First-principles data

Calculations on Ge3PbC4 [Pm] with GFN1-xTB (tight binding) (remark: without LO-TO splitting) yield a highest zone-center phonon of 1148 cm⁻¹.
Calculations on SnCd2STe2 [P-3m1] with PET-OMat-S (machine-learned potential) (remark: without LO-TO splitting) yield a highest zone-center phonon of 167 cm⁻¹.
Calculations on GaAuPdBa [R3m] with DFT-HSE06 (remark: without LO-TO splitting) yield a highest zone-center phonon of 170 cm⁻¹.
Calculations on Pb2NiY [Cmcm] with MACE-MPA-0 (machine-learned potential) (remark: without LO-TO splitting) yield a highest zone-center phonon of 221 cm⁻¹.
With PET-MAD-S 1.6 (machine-learned potential), we obtain for GaWF6 [F-43m] (remark: without LO-TO splitting) a highest zone-center phonon of 663 cm⁻¹.
Calculations on AuAgK2Se2 [P-6m2] with MACE-MPA-0 (machine-learned potential) (remark: without LO-TO splitting) yield a highest zone-center phonon of 152 cm⁻¹.
Calculations on C14H4Te12 [P21] with rVV10 (remark: without LO-TO splitting) yield a highest zone-center phonon of 3046 cm⁻¹.
Calculations on InFeMn [Pnma] with SevenNet-l3i5 (machine-learned potential) (remark: doubtful: it relaxed to a cell whose proportions differ from the given one's by over 8%; without LO-TO splitting) yield a highest zone-center phonon of 225 cm⁻¹.
With PET-OMat-S (machine-learned potential), we obtain for BiCa8AsTe4Br2 [C222] (remark: without LO-TO splitting) a highest zone-center phonon of 220 cm⁻¹.
With MACE-MPA-0 (machine-learned potential), we obtain for CuCo5Ti6 [Immm] (remark: without LO-TO splitting) a highest zone-center phonon of 290 cm⁻¹.
With PET-OMAD-S (machine-learned potential), we obtain for Sn4PdSr [Cmcm] (remark: without LO-TO splitting) a highest zone-center phonon of 173 cm⁻¹.
Calculations on GaCu2RhSc4 [R-3m] with PET-OMat-S (machine-learned potential) (remark: without LO-TO splitting) yield a highest zone-center phonon of 239 cm⁻¹.
With DFT-PBEsol, we obtain for CaLaCd [I4mm] (remark: without LO-TO splitting) a highest zone-center phonon of 141 cm⁻¹.
With vdW-DF-C09, we obtain for NiPd2Fe [P2/m] (remark: without LO-TO splitting) a highest zone-center phonon of 280 cm⁻¹.
With MACE-MPA-0 (machine-learned potential), we obtain for RbCsH2Cl4 [I422] (remark: without LO-TO splitting) a highest zone-center phonon of 1049 cm⁻¹.
Calculations on hexagonal close-packed Ru (+1.6% biaxial strain in the (0001) plane) with CHGNet 0.3.0 (machine-learned potential) (remark: without LO-TO splitting) yield a highest zone-center phonon of 107 cm⁻¹.
With SevenNet-l3i5 (machine-learned potential), we obtain for CuFe7 [Fm-3m] (remark: without LO-TO splitting) a highest zone-center phonon of 275 cm⁻¹.
Calculations on CoPt3Ge4 [Pm] with PET-OMat-S (machine-learned potential) (remark: without LO-TO splitting) yield a highest zone-center phonon of 263 cm⁻¹.
With DFT-PBEsol, we obtain for OsIn2 [Fddd] (remark: without LO-TO splitting) a highest zone-center phonon of 228 cm⁻¹.
With rigid-ion Morse (force field), we obtain for TiZrAl4O10 [Amm2] (remark: without LO-TO splitting) a highest zone-center phonon of 1066 cm⁻¹.
Calculations on SnGa2Si3O11 [P1] with MACE-MPA-0+D3(BJ) (machine-learned potential) (remark: without LO-TO splitting) yield a highest zone-center phonon of 1060 cm⁻¹.
With DFT-PBEsol, we obtain for Os2PuGe2 [I4/mmm] (remark: without LO-TO splitting) a highest zone-center phonon of 274 cm⁻¹.
Calculations on La4AsS3 [R-3m] with PET-OMat-S (machine-learned potential) (remark: without LO-TO splitting) yield a highest zone-center phonon of 248 cm⁻¹.
Calculations on ZnPb2S3 [Immm] with PET-OMat-S (machine-learned potential) (remark: without LO-TO splitting) yield a highest zone-center phonon of 232 cm⁻¹.